Simulation summary

compound	case	functional	remark	Bader charge on Na at the site of attack [e]	q_Bader(leaving O) [e]	Bader charge on the O atom of the molecule [e]	q_Bader(transferred H) [e]
a-Na2Si2O5	reaction Na-O + H2O → Na-OH + H-O of one molecule with one Na-O bond, at one 2.2 Å bond picked as typical, with the attacked Na bonded to 6 O, and the leaving O to 1 Si and 3 Na at angles of 93°, 103° and 124° to the bond, in the product	r2SCAN+rVV10	a learned potential made the glass; other bonds change too; the attacked bond doesn't fully break	0.88	-1.49	-1.42	0.65